Calculated properties

Crystal; Space group; System; Functional; Remark; Result
α-quartz GeO2; P3121; substitutional N on the O site paired with substitutional Y on the Ge site, ground-state configuration in each charge state; HSE06; not checked against measurements; relaxation volume in charge state 0 24.7 Å3
alpha-Al2O3; -; substitutional C on the O site paired with substitutional Si on the Al site, ground-state configuration in each charge state; DD-r²SCAN; not checked against measurements; "trace of the relaxation volume tensor for q = +1, E_F at the VBM 2.5 Å3; V_rel (q = +1, E_F = CBM) 10.5 Å3"
InP; -; P-on-In antisite defect paired with substitutional S on the P site, ground-state configuration in each charge state; DD-r²SCAN; -; "trace of the relaxation volume tensor for q = +1, E_F at the VBM -5.8 Å3; V_rel (q = +1, E_F = CBM) 8.3 Å3; change in formation energy per unit tensile biaxial strain in the (001) plane for charge state +1 with the Fermi level at the valence band maximum 23 meV/%; dE_f/dε for uniaxial stress ∥ [110] (ε > 0 in tension, q = +1, E_F = E_VBM, min. over orientations) -48 meV/%; max ∂E_form/∂ε for [110] uniaxial stress, tension positive, maximum taken over orientations, charge state q = +1, ε_F = VBM 71 meV/%"
C; Fd-3m; Al on C's site next to Ge on C's site, in its lowest form at each charge; r2SCAN; the pair may not be bound; "relaxation volume in charge state 0 19.6 Å3; dE_f/dε for biaxial strain in the (001) plane, tension positive, q = 0 -983 meV/%; dE_f/dε for uniaxial stress ∥ [110] (ε > 0 in tension, q = 0, min. over orientations) -598 meV/%; dE_f/dε for uniaxial stress ∥ [110] (ε > 0 in tension, q = 0, max. over orientations) -372 meV/%"
HfN; Fm-3m; Br migration by the interstitial mechanism, at rest Br takes a site of N and pushes that atom out, at the highest saddle for diffusion in three dimensions, Br next to 4 N and 4 Hf, host N displaced off the lattice sites; r2SCAN; rough, from a coarse k-mesh; relaxation volume 33.3 Å3
HfZrO4; Pc; substitutional La on the Zr site paired with substitutional N on the O site, ordered phase of the alloy, minimum-energy defect configuration at each q; DD-r²SCAN; not checked against measurements; "relaxation volume in charge state 0 12.6 Å3; dE_f/dε for biaxial strain in the (001) plane, tension positive, q = 0 -198 meV/%; strain coefficient of the formation energy for uniaxial stress along [100], tension positive, charge state q = 0 -90 meV/%"
monoclinic HfO2; P21/c; Ti on Hf's site next to Y on Hf's site, in its lowest form at each charge; r2SCAN; not checked against measurements; "trace of the relaxation volume tensor for q = -1, E_F at the VBM 3.6 Å3; V_rel (q = -1, E_F = CBM) 2.8 Å3; change in formation energy per unit tensile biaxial strain in the (001) plane for charge state -1 with the Fermi level at the valence band maximum -41 meV/%; strain derivative of the defect formation energy under uniaxial tension along [100], charge state -1, Fermi level at the VBM -53 meV/%"
AlN; -; substitutional Hf on the Al site paired with substitutional S on the N site, ground-state configuration in each charge state; DD-r²SCAN; not checked against measurements; "trace of the relaxation volume tensor for q = +1, E_F at the VBM 20.6 Å3; V_rel (q = +1, E_F = CBM) 27.6 Å3; change in formation energy per unit tensile biaxial strain in the (001) plane for charge state +1 with the Fermi level at the valence band maximum -400 meV/%; dE_f/dε for uniaxial stress ∥ [100] (ε > 0 in tension, q = +1, E_F = E_VBM, min. over orientations) -164 meV/%; max ∂E_form/∂ε for [100] uniaxial stress, tension positive, maximum taken over orientations, charge state q = +1, ε_F = VBM -132 meV/%"
α-quartz SiO2; -; substitutional F on the O site paired with substitutional Hf on the Si site, ground-state configuration in each charge state; HSE06; not checked against measurements; "trace of the relaxation volume tensor for q = -1, E_F at the VBM 31.9 Å3; V_rel (q = -1, E_F = CBM) 15.1 Å3; change in formation energy per unit tensile biaxial strain in the (001) plane for charge state -1 with the Fermi level at the valence band maximum -125 meV/%; dE_f/dε for uniaxial stress ∥ [100] (ε > 0 in tension, q = -1, E_F = E_VBM, min. over orientations) -107 meV/%; max ∂E_form/∂ε for [100] uniaxial stress, tension positive, maximum taken over orientations, charge state q = -1, ε_F = VBM -11 meV/%"
hexagonal La2O3; P-3m1; Y on La's site next to a vacancy of O, in its lowest form at each charge; r2SCAN; not checked against measurements; "relaxation volume in charge state 0 -0.3 Å3; dE_f/dε for biaxial strain in the (001) plane, tension positive, q = 0 19 meV/%; dE_f/dε for uniaxial stress ∥ [100] (ε > 0 in tension, q = 0, min. over orientations) 2 meV/%; dE_f/dε for uniaxial stress ∥ [100] (ε > 0 in tension, q = 0, max. over orientations) 7 meV/%"
TiSi2; Cmcm; P migration by the interstitial mechanism, at rest P takes a site of Si and pushes that atom out, at the highest saddle for diffusion in three dimensions, P next to 5 Si and 4 Ti, host Si displaced off the lattice sites; r2SCAN; rough, from a coarse k-mesh; relaxation volume 18.8 Å3
GaAs; -; substitutional N on the As site paired with substitutional Sn on the Ga site, ground-state configuration in each charge state; HSE06; -; "trace of the relaxation volume tensor for q = -1, E_F at the VBM -10.4 Å3; V_rel (q = -1, E_F = CBM) -29.3 Å3; change in formation energy per unit tensile biaxial strain in the (001) plane for charge state -1 with the Fermi level at the valence band maximum 54 meV/%; dE_f/dε for uniaxial stress ∥ [110] (ε > 0 in tension, q = -1, E_F = E_VBM, min. over orientations) -29 meV/%; max ∂E_form/∂ε for [110] uniaxial stress, tension positive, maximum taken over orientations, charge state q = -1, ε_F = VBM 82 meV/%"
diamond cubic Si; Fd-3m; Al on Si's site next to a vacancy of Si, in its lowest form at each charge; r2SCAN; the spin is unsure; "trace of the relaxation volume tensor for q = -1, E_F at the VBM -20.7 Å3; V_rel (q = -1, E_F = CBM) -17.8 Å3; change in formation energy per unit tensile biaxial strain in the (001) plane for charge state -1 with the Fermi level at the valence band maximum 158 meV/%; dE_f/dε for uniaxial stress ∥ [110] (ε > 0 in tension, q = -1, E_F = E_VBM, min. over orientations) 13 meV/%; max ∂E_form/∂ε for [110] uniaxial stress, tension positive, maximum taken over orientations, charge state q = -1, ε_F = VBM 135 meV/%"
RuO2; P42/mnm; Ar(i) migration, highest-lying saddle-point configuration for argon migration in the [001] direction, with 6 O and 6 Ru beside the migrating atom; r2SCAN; "run without spin, though r2SCAN would give the crystal moments; rough, from a coarse k-mesh"; relaxation volume 10.8 Å3
rutile SnO2; P42/mnm; Ga on Sn's site next to Sb on Sn's site, in its lowest form at each charge; HSEsol; not checked against measurements; "trace of the relaxation volume tensor for q = +1, E_F at the VBM -6.2 Å3; V_rel (q = +1, E_F = CBM) 2.3 Å3"
Al2Y; Fd-3m; added Y atom, on an Al site, having kicked out the Al atom; r2SCAN; -; "Ω_rel (supercell size: 192 sites) 46.1 Å3; nearest defect atom–Al distance 2.93 Å"